Crystal & Symmetry & System & Method & Volume [A^3/atom] \\
\hline
orthorhombic Sn2SSe & #25 & +1.5% uniaxial strain along [001] & DFT-PBE & 27 \\
wurtzite SiGe & #186 & -2.4% biaxial strain in the (11-20) plane & DFT (LDA) & 20 \\
orthorhombic W3Mo2 intermetallic & #69 & -1% biaxial strain in the (001) plane & EAM (force field) & 16 \\
TiSi & Cmmm & -1% uniaxial strain along [100] & DFT-PBE & 15 \\